Simulation summary

r2SCAN+SOC gives the (100) facet of NiFe2As (No. 139) (3.5 Å slab) a density of states N(E) averaged over approximately EF ± 0.2 eV of 0.569 states/eV per atom, a highest spin moment of any atom of 3.113 μ_B and a magnitude of the largest atomic orbital magnetic moment of 0.056 μ_B. PBEsol predicts that the (10-10) facet of Bi2Ti6P (No. 189) (6.3 Å slab) has a density of states N(E) averaged over approximately EF ± 0.2 eV of 1.202 states/eV per atom. BEEF-vdW predicts that the (001) surface of IrPtGe2 (P21/m) (18.6 Å film) has a density of states N(E) averaged over approximately EF ± 0.2 eV of 0.313 states/eV per atom. PBEsol gives the (100) facet of Ni2RhIr (No. 119) (7.2 Å slab) a density of states N(E) averaged over approximately EF ± 0.2 eV of 1.641 states/eV per atom.